Simulation summary

the (11-20) YScPd2Ga2 surface (P-3m1) (slab thickness = 6.6 Å) was studied in vdW-DF3-opt1, where its calculated band gap equals 0.00 eV.